Simulation summary

Task: estimate the DD-r2SCAN result for W on Ga's site in wurtzite GaN (P63mc) (net spin 0 μB at charge +3 and 1 μB at charge +2) (remark: such values missed their lab check).
Answer: vertical emission energy if radiative (electron capture at charge +3) 1.39 eV, vertical photoionization energy (electron release from charge +2) 2.73 eV, vertical emission energy if radiative (hole capture at charge +2) 0.96 eV and vertical photoionization energy (hole release from charge +3) 2.30 eV

Task: estimate the HSE06 hybrid DFT result for substitutional F on the O site in amorphous Ga-Zn-O (Ga:Zn = 1:1) (O site originally coordinated by two Ga at 1.92 and 1.96 Å and two Zn at 2.00 and 2.21 Å) (remark: a learned potential made the glass; not checked against measurements; one site in one model).
Answer: reaction energy of filling the O vacancy (negative if favourable) (from ½F2, charge 0 when empty and +1 when filled, Fermi level at the conduction band minimum) -4.56 eV and reaction energy of filling the O vacancy (negative if favourable) (from ½F2, charge +2 when empty and +1 when filled, Fermi level at the conduction band minimum) -5.43 eV

Task: estimate the HSE06 on r2SCAN+rVV10 geometries result for Mg-doped polar orthorhombic ZrO2 (Pca2₁) with Mg on 3.12% of cation sites and charge-compensating vacancies on 1.56% of O sites (biaxially strained (-2%) (001) film, single Zr31MgO63 SQS, coherent polarization reversal, O-crossing path through Pbcm (cation planes traversed)) (remark: not checked against measurements).
Answer: switching barrier 142.6 meV per formula unit

Task: estimate the harmonic transition-state theory on optB88-vdW//rev-vdW-DF2 result for the reaction WO2Cl2* + B* → WO2Cl* + BCl* on the W(110) surface (remark: the same calculation in rev-vdW-DF2 missed its lab check on barriers; a pose with a barely broken bond is lower).
Answer: log10 of the forward rate constant in s⁻¹ (200 °C, per site at unit coverages) 7.5, log10 of the forward rate constant in s⁻¹ (300 °C, per site at unit coverages) 8.4 and log10 of the forward rate constant in s⁻¹ (400 °C, per site at unit coverages) 9.0

Task: estimate the ωB97M-V//ωB97X-D3(BJ) result for the gas-phase dissociative ionization e⁻ + SiH(OMe)3 → SiH(OMe)2 + OCH3⁺ (rearranged) + 2 e⁻ (remark: not checked against measurements).
Answer: thermochemical threshold energy at 0 K 12.39 eV

Q: What does optB88-vdW//r2SCAN+rVV10 give for the reaction HfCl4 → HfCl3* + Cl* (with one of the surface's OH pulled off it and onto the Hf) on Cu2O(100) slab with 5.6 bridge-bonded OH per nm² (native Cu oxide model) (surface cell area 1.43 nm²) (remark: not checked against measurements)?
A: The reaction energy (from the separated reactants to the adsorbed products) is -1.74 eV.

Task: estimate the r2SCAN+rVV10 result for the band of the O-H stretch of hydrogen-bonded OH bonded to two Hf (one mode per cell) at the reacting site before the step O-H* + O-HfCl3* → (O)2HfCl2* + HCl (earlier: HfCl4 binds at O-H and loses Cl as HCl) on hydroxylated (-111)-oriented monoclinic HfO2 surface with 2.3 × 10¹⁴ terminal and 2.3 × 10¹⁴ bridging OH per cm² (1.3 nm² surface cell) (remark: such values missed their lab check in r2SCAN+rVV10).
Answer: harmonic wavenumber 3056 cm-1 and harmonic wavenumber with D in place of H 2229 cm-1

Q: What does r2SCAN+rVV10 give for the reaction MoO2Cl2 → MoO2Cl* + Cl* at a full inhibitor layer of bis(dimethylamino)dimethylsilane (bound by SiMe2(NMe2)2 → SiC4H12N* + C2H6N*; 1.1 per nm²), less one molecule per cell, on TiN(100) (clean surface) (surface cell area 1.78 nm²) (remark: its electronic state is in doubt)?
A: The Bader charge of the reacting Ti atom at the transition state is 1.90 e, the Bader charge of the reacting Mo atom at the transition state is 1.69 e and the Bader charge of the reacting Cl atom at the transition state is -0.74 e.